- amorphous In-Ga-Zn oxide (In:Ga:Zn = 1:2:1), O atom (neighbours In at 2.05 Å (which has 5 O), In at 2.11 Å (5 O), In at 2.14 Å (4 O); 3.02 Å from the defect) at an O vacancy (charge 0; the missing O was bonded to 1 In and 2 Ga; nearest metals In at 1.6 Å, Ga at 1.7 Å, Ga at 2.9 Å, In at 3.1 Å and Zn at 3.4 Å): r²SCAN ΔSCF (remark: not checked against measurements; a learned potential made the glass; includes a lasting rearrangement of the glass) XPS chemical shift ΔEb of the O 1s level relative to its mean in the defect-free film -1.14 eV
- a-InGaZnO4 (cooling rate 3 K/ps), O atom (neighbours Ga at 1.87 Å (which has 4 O), Zn at 2.00 Å (4 O), Zn at 2.13 Å (4 O), In at 2.22 Å (6 O); 2.42 Å from the defect) at interstitial H (charge -1; as H on metal; nearest metals Zn at 1.7 Å, Zn at 1.9 Å, In at 2.2 Å, Ga at 2.7 Å and Ga at 3.1 Å): LAK ΔSCF on r²SCAN geometries (remark: not checked against measurements; a learned potential made the glass; usually not the lowest form at this charge; includes a lasting rearrangement of the glass; without the cell's charged background, about 0.2 eV higher per unit of positive charge) XPS chemical shift ΔEb of the O 1s level relative to its mean in the defect-free film -0.05 eV
- Si(001)–SiO2 interface model 2, O atom (bonded to 2 Si at 1.62 to 1.64 Å with an angle of 139°; 3.2 Å from the defect's centre; 1.6 Å into the amorphous SiO2 from the interface) at a Si dangling bond (backed by three Si, a centre of the Pb family) (charge -1; 1.2 Å into the Si from the interface) in a stack: HSE06 ΔSCF (remark: atoms' shifts narrowly missed their lab check; one small model of the interface) O 1s BE shift vs. the same atom without the defect -0.76 eV
- W(110)/amorphous HfO2/W(110) stack, O atom (bonded to 1 Hf at 2.04 Å and 3 W at 2.09 to 2.16 Å; 1.2 Å outside the electrode's outer plane) in a stack: LAK ΔSCF on r²SCAN geometries (remark: atoms' shifts narrowly missed their lab check; one small model of the interface; the stack has a lower, rebuilt form; the shift's zero is unsure by a few tenths of an eV) O 1s binding energy shift relative to the average in amorphous HfO2 at 3 to 5.5 Å from the metal 0.89 eV
- amorphous In2O3 (a-In2O3), O atom (neighbours In at 2.12 Å (which has 5 O), In at 2.15 Å (5 O), In at 2.24 Å (4 O), In at 2.43 Å (5 O); 2.59 Å from the defect) at interstitial H (charge -1; as H on metal; nearest metals In at 1.9 Å, In at 1.9 Å, In at 2.6 Å, In at 2.6 Å and In at 3.8 Å): HSE06 ΔSCF on r²SCAN geometries (remark: not checked against measurements; a learned potential made the glass; usually not the lowest form at this charge; without the cell's charged background, about 0.2 eV higher per unit of positive charge) XPS chemical shift ΔEb of the O 1s level relative to its mean in the defect-free film -0.03 eV
- a-Al2O3 on a-InGa3Zn2O8, O atom (bonded to 1 Al at 1.81 Å, 1 Ga at 1.89 Å and 1 Zn at 1.95 Å; 3.0 Å from the defect's centre; 0.2 Å into the amorphous InGa3Zn2O8 from the interface) at interstitial H (charge +1; 0.7 Å into the amorphous InGa3Zn2O8 from the interface) in a stack: HSE06 ΔSCF (remark: atoms' shifts narrowly missed their lab check; one small model of the interface; includes a wider rearrangement of the stack) O 1s BE shift vs. the same atom without the defect 1.57 eV
- Ir(111), with a quarter layer of O in fcc hollows (2×2), O atom (bonded to H and C, and to Ir of the surface) of intact adsorbed hexafluoroacetylacetone (enol), coverage 0.98 per nm²: RPBE ΔSCF on r²SCAN+rVV10 geometries (remark: not checked against measurements; a bond of the surface opens) core-level O 1s binding-energy shift (relative to O bonded to H and C in gaseous Hhfac, after adding the adsorbate-free surface's work function) -2.12 eV
- HfO2/In-terminated InAs(001), O atom (bonded to 2 Hf at 1.95 to 1.96 Å with an angle of 132°; 1.3 Å into the amorphous HfO2 from the interface) in a stack: HSE06 ΔSCF (remark: atoms' shifts narrowly missed their lab check; one small model of the interface) ΔEB(O 1s) referenced to the average line position inside the a-HfO2 layer -0.61 eV
- amorphous Si3N4 with 4.3 NH2 and 4.3 NH per nm², O atom (in C7H6O; bonded to C, and to Si of the surface) of reacted benzaldehyde (inserted into a surface Si-N bond), coverage 0.86 per nm²: HSE06 ΔSCF on r²SCAN+rVV10 geometries (remark: not checked against measurements; one small patch, and a learned potential made the glass; the surface is metastable, as it has a lower form; other products may be lower) core-level O 1s binding-energy shift (relative to O bonded to C in gaseous benzaldehyde) -0.89 eV
- alpha-aluminum oxide (space group #167), Al-site vacancy neighboring a substitutional Ga impurity at the Al site, charge -3, atom: O with 3 Al at 1.76 to 1.85 Å, 2.1 Å from the defect: HSE06 ΔSCF on r²SCAN geometries (remark: such values missed their lab check) O 1s core-level shift relative to the perfect crystal -2.02 eV
- monoclinic zirconium dioxide (space group #14), Zr-site vacancy neighboring a substitutional Cl impurity at the O site, charge -3, on the O site with 3 Zr at 2.05 to 2.16 Å, atom: O with 2 Zr at 1.92 to 2.00 Å, 2.2 Å from the defect: PBEsol ΔSCF on r²SCAN geometries (remark: such values missed their lab check) ΔEB(O 1s) relative to the same site in the perfect lattice -1.26 eV, O 1s core-level binding energy shift relative to the average over O sites in the perfect crystal -1.48 eV
- amorphous mixed oxide of indium, gallium and zinc in the atomic proportions 1:3:6, O atom (neighbours Ga at 1.89 Å (which has 4 O), Ga at 1.97 Å (3 O), Zn at 2.15 Å (5 O), Zn at 2.18 Å (4 O); 2.55 Å from the defect) at an O vacancy holding one H (charge -1; as H on metal; the missing O was bonded to 2 Ga and 1 Zn; nearest metals Ga at 1.8 Å, Zn at 2.0 Å, Ga at 2.4 Å, Zn at 2.5 Å and Zn at 3.1 Å): HSE06 ΔSCF on r²SCAN geometries (remark: not checked against measurements; a learned potential made the glass; it may ionize in a larger cell; metals trap two of the electrons, and in HSE06 such forms are almost never as stable as charge +1; without the cell's charged background, about 0.2 eV higher per unit of positive charge) XPS chemical shift ΔEb of the O 1s level relative to its mean in the defect-free film 0.00 eV
- alpha-quartz SiO2 (space group P3221), Zr on Si's site next to a vacancy of Si, charge 0, atom: O with 2 O at 1.44 to 1.48 Å and 1 Zr at 2.47 Å, part of the defect: r²SCAN ΔSCF (remark: such values missed their lab check; less sure, as charge may have moved towards the hole) O 1s core-level shift relative to the perfect crystal 3.81 eV, screening contribution to the O 1s binding-energy shift with respect to the pristine crystal -1.23 eV
- monoclinic HfO2(010) between TiN(001) electrodes with 7.5 more O per nm², O atom (bonded to 2 Ti at 2.05 to 2.14 Å and 2 Hf at 2.17 to 2.18 Å; 2.1 Å into the monoclinic HfO2(010) from the electrode's outer plane) in a stack: r²SCAN ΔSCF (remark: atoms' shifts narrowly missed their lab check; one small model of the interface; the shift's zero is unsure by a few tenths of an eV) ΔEB(O 1s) relative to the m-HfO2(010) average taken 3–5.5 Å from the metal electrode -0.89 eV
- HZO (space group #7), substitutional Si impurity at the Hf site neighboring a substitutional Si impurity at the Hf site, polar orthorhombic phase, Hf and Zr in alternate (001) planes, charge 0, atom: O with 1 Si at 1.71 Å and 2 Zr at 2.07 to 2.23 Å, 1.7 Å from the defect: r²SCAN ΔSCF (remark: such values missed their lab check) ΔEB(O 1s) relative to the same site in the perfect lattice -0.36 eV, O 1s core-level binding energy shift relative to the average over O sites in the perfect crystal -0.13 eV, O 1s BE shift due to initial-state effects, relative to the same lattice site in the pristine bulk -0.59 eV, final-state contribution to the O 1s core-level shift relative to the same site in the perfect crystal 0.23 eV
- bare Cu(111), O atom (bonded to C, and to Cu of the surface) of intact adsorbed CF3COOH, coverage 1.14 per nm²: PBEsol ΔSCF on r²SCAN+rVV10 geometries (remark: not checked against measurements) O 1s CLS vs. C-bonded O in gas-phase CF3COOH (WF of the adsorbate-free surface added) -2.30 eV
- amorphous In-Ga-O with In:Ga = 1:2, hydroxyl's O at interstitial H (charge +1): LAK ΔSCF on r²SCAN geometries (remark: a learned potential made the glass; without the cell's charged background, about 0.2 eV higher per unit of positive charge; some sites include a lasting rearrangement of the glass) average O 1s chemical shift from the mean oxygen binding energy in the defect-free film (8 sites) 1.17 eV, lowest O 1s core-level shift among 8 sites, relative to the mean O 1s binding energy of the defect-free film 0.72 eV, O 1s core-level binding energy shift relative to the O average in the defect-free film (maximum over 8 sites) 1.72 eV
- Si(110)/SiO2/HfO2 stack, O atom (bonded to 2 Hf at 1.92 to 1.96 Å with an angle of 112°; 1.6 Å into the amorphous HfO2 from the SiO2/HfO2 interface nearest the channel's lower face) in a stack: PBEsol ΔSCF on HSE06 geometries (remark: atoms' shifts narrowly missed their lab check; one small model of the interface; includes this model's interface dipole) O 1s BE shift (vs. mean line inside the a-SiO2 on top of the channel) -2.01 eV, initial-state contribution to the O 1s core-level shift relative to the mean line position inside the amorphous SiO2 on the upper face of the channel -0.86 eV, O 1s CLS, final-state part (ref. mean line inside a-SiO2 on top channel face) -1.15 eV
- bare Ru(0001) surface, O atom (bonded to C, and to 3 Ru of the surface) of intact adsorbed acetone, surface coverage 0.99 nm⁻²: RPBE ΔSCF on r²SCAN+rVV10 geometries (remark: not checked against measurements) core-level O 1s binding-energy shift (relative to O bonded to C in gaseous acetone, after adding the adsorbate-free surface's work function) -1.31 eV
- amorphous HfO2 on amorphous Al2O3, O atom (bonded to 3 Al at 1.79 to 1.96 Å and 1 Hf at 2.39 Å; 1.9 Å into the amorphous Al2O3 from the interface) in a stack: PBEsol ΔSCF on HSE06 geometries (remark: atoms' shifts narrowly missed their lab check; one small model of the interface; the band offset between the layers probably has the wrong sign) ΔEB(O 1s) referenced to the average line position inside the a-HfO2 layer 1.21 eV, initial-state contribution to the O 1s core-level shift relative to the mean line inside the amorphous HfO2 0.32 eV, core-hole screening contribution to the O 1s shift with respect to the average line in the interior of the amorphous HfO2 0.89 eV
- amorphous mixed oxide of indium, gallium and zinc in the atomic proportions 2:2:1, O atom (of a hydroxyl; neighbours Zn at 1.99 Å (which has 4 O), In at 2.12 Å (6 O), In at 2.55 Å (6 O); H at 0.985 Å; 0.98 Å from the defect) at interstitial H (charge +1; as a hydroxyl; nearest metals Zn at 2.5 Å, Zn at 2.7 Å, Ga at 2.8 Å, In at 2.8 Å and In at 2.9 Å): LAK ΔSCF on r²SCAN geometries (remark: a learned potential made the glass; without the cell's charged background, about 0.2 eV higher per unit of positive charge) XPS chemical shift ΔEb of the O 1s level relative to its mean in the defect-free film 1.38 eV
- amorphous mixed oxide of indium, gallium and zinc in the atomic proportions 1:1:2, O atom (neighbours Ga at 1.83 Å (which has 4 O), Zn at 2.16 Å (5 O), Zn at 2.18 Å (5 O), In at 2.19 Å (5 O); 3.35 Å from the defect) at an O vacancy (charge +2; the missing O was bonded to 2 In and 2 Zn; nearest metals Zn at 1.7 Å, In at 2.6 Å, Ga at 3.0 Å, Zn at 3.1 Å and Zn at 3.2 Å): HSE06 ΔSCF on r²SCAN geometries (remark: not checked against measurements; a learned potential made the glass; includes a lasting rearrangement of the glass; without the cell's charged background, about 0.2 eV higher per unit of positive charge) XPS chemical shift ΔEb of the O 1s level relative to its mean in the defect-free film 0.58 eV
- Al2O3 on a 4H-SiC(0001) substrate, O atom (bonded to 3 Al at 1.78 to 1.81 Å; 1.7 Å into the amorphous Al2O3 from the interface at the C face (000-1) of 4H-SiC) in a stack: HSE06 ΔSCF (remark: atoms' shifts narrowly missed their lab check; one small model of the interface) ΔEB(O 1s) referenced to the average line position inside the a-Al2O3 layer 0.23 eV
- m-hafnia, substitutional Ag impurity at the Hf site, charge -1, atom: O with 3 Hf at 2.04 to 2.16 Å, 3.0 Å from the defect: r²SCAN ΔSCF (remark: such values missed their lab check) ΔEB(O 1s) relative to the same site in the perfect lattice -1.00 eV, O 1s core-level binding energy shift relative to the average over O sites in the perfect crystal -0.76 eV, O 1s BE shift due to initial-state effects, relative to the same lattice site in the pristine bulk -0.94 eV, final-state contribution to the O 1s core-level shift relative to the same site in the perfect crystal -0.06 eV
- disilicon dinitride oxide (space group #36), H interstitial defect neighboring a Si-site vacancy, charge -3, atom: O with 1 H at 1.00 Å and 1 Si at 1.59 Å, 1.0 Å from the defect: r²SCAN ΔSCF (remark: such values missed their lab check) O 1s core-level shift relative to the perfect crystal -2.53 eV, O 1s initial-state CLS vs. defect-free bulk -2.64 eV, screening contribution to the O 1s binding-energy shift with respect to the pristine crystal 0.11 eV
- clean GaAs(110) surface, O atom (bonded to H and C, and to Ga of the surface) of intact adsorbed EtOH, surface coverage 0.74 nm⁻²: r²SCAN ΔSCF on r²SCAN+rVV10 geometries (remark: not checked against measurements) core-level O 1s binding-energy shift (relative to O bonded to H and C in gaseous EtOH) -0.36 eV, initial-state part of the O 1s shift (relative to O bonded to H and C in gaseous EtOH) 2.39 eV, final-state (screening) part of the O 1s shift (relative to O bonded to H and C in gaseous EtOH) -2.75 eV
- Si0.5Ge0.5(100)-(2×1) slab whose dimer atoms each carry one H, O atom (in CH3O2; bonded to C, and to Si of the surface) of reacted HCOOH (turned into CH3O2 (with H from the slab, on Si)), surface coverage 0.82 nm⁻²: PBEsol ΔSCF on r²SCAN+rVV10 geometries (remark: not checked against measurements; one random arrangement of the alloy; other products may be lower) O 1s core-level shift with respect to C-bound O in gaseous HCOOH -2.59 eV
- SiO2 on 4H-SiC(11-20), O atom (bonded to 2 Si at 1.61 Å with an angle of 144°; 4.6 Å from the defect's centre; 4.7 Å into the amorphous SiO2 from the interface) at an O vacancy (charge 0; 4.0 Å into the amorphous SiO2 from the interface) in a stack: HSE06 ΔSCF (remark: atoms' shifts narrowly missed their lab check; one small model of the interface) O 1s BE shift vs. the same atom without the defect -0.03 eV
- a-HfO2 on a-SiO2, O atom (bonded to 1 Si at 1.61 Å and 1 Hf at 1.94 Å with an angle of 135°; 2.8 Å from the defect's centre; 0.4 Å into the amorphous SiO2 from the interface) at an O vacancy (charge 0; 0.3 Å into the amorphous HfO2 from the interface) in a stack: r²SCAN ΔSCF on HSE06 geometries (remark: atoms' shifts narrowly missed their lab check; one small model of the interface) O 1s BE shift vs. the same atom without the defect -0.17 eV
- amorphous mixed oxide of indium, gallium and zinc in the atomic proportions 1:3:2, O atom (of a hydroxyl; neighbours Zn at 1.94 Å (which has 4 O), Zn at 1.98 Å (4 O), Zn at 2.16 Å (4 O); H at 0.998 Å; 1.0 Å from the defect) at interstitial H (charge +1; as a hydroxyl; nearest metals Zn at 2.2 Å, Zn at 2.4 Å, Ga at 2.4 Å, Zn at 2.5 Å and Zn at 2.5 Å): LAK ΔSCF on r²SCAN geometries (remark: a learned potential made the glass; without the cell's charged background, about 0.2 eV higher per unit of positive charge) XPS chemical shift ΔEb of the O 1s level relative to its mean in the defect-free film 1.17 eV
- amorphous mixed oxide of indium, gallium and zinc in the atomic proportions 3:2:1, O atom (neighbours Ga at 1.84 Å (which has 4 O), Zn at 2.14 Å (6 O), In at 2.27 Å (5 O), In at 2.31 Å (6 O); 3.29 Å from the defect) at an O vacancy (charge +2; the missing O was bonded to 2 In, 1 Ga and 1 Zn; nearest metals Zn at 2.5 Å, In at 2.8 Å, Ga at 2.8 Å, In at 3.3 Å and In at 3.5 Å): LAK ΔSCF on r²SCAN geometries (remark: not checked against measurements; a learned potential made the glass; includes a lasting rearrangement of the glass; without the cell's charged background, about 0.2 eV higher per unit of positive charge) XPS chemical shift ΔEb of the O 1s level relative to its mean in the defect-free film 0.21 eV
- amorphous In-Zn-O with In:Zn = 5:1, O atom (of a hydroxyl; neighbours Zn at 2.01 Å (which has 4 O), In at 2.12 Å (5 O); H at 0.971 Å; 0.97 Å from the defect) at interstitial H (charge -1; as a hydroxyl; nearest metals Zn at 2.4 Å, Zn at 2.5 Å, In at 2.7 Å, In at 2.7 Å and In at 3.5 Å): r²SCAN ΔSCF (remark: a learned potential made the glass; it may ionize in a larger cell; metals trap two of the electrons, and in HSE06 such forms are almost never as stable as charge +1; includes a lasting rearrangement of the glass; without the cell's charged background, about 0.2 eV higher per unit of positive charge) XPS chemical shift ΔEb of the O 1s level relative to its mean in the defect-free film 1.38 eV